With rev-vdW-DF2, we obtain for chd adsorbed on Mo(110) precovered with 1.1 PhMe per nm² (1.75 nm² cell, chd: 1,3-cyclohexadiene) a shortest C–Mo bond length between adsorbate and surface of 2.18 Å, a shortest H–Mo bond length between adsorbate and surface of 2.10 Å, a length of the longest C-C bond within the adsorbed species of 1.54 Å and a r(C–H) within the adsorbate of 1.14 Å.